Calculated properties

When an As vacancy in the interface region of Al₂O₃ on As-terminated In₀.₅Ga₀.₅As(001) (6.8 Å into the In0.5Ga0.5As from interface 1, the upper As-terminated (001) face of In0.5Ga0.5As against Al2O3, at a site bonded to 2 Ga + 2 In) is calculated with DFT (r2SCAN) (remark: one site in one model; one charge is only metastable; the defect moves or rebonds away from this site; includes a wider rearrangement of the stack; not converged with the cell's size; the same calculation in HSE06 missed its lab check), the thermodynamic charge-state transition energy (-2/-3) from the valence band top of In₀.₅Ga₀.₅As is 0.51 eV.